Computed values

[PET-OMAD-S (machine-learned potential)] ordered W0.5Mo0.5S3 (#123): average volume per atom = 24.9 Å³ per atom
[GGA-PBE] Al1 O6 Sc3 (#146): E_f = -3.35 eV atom⁻¹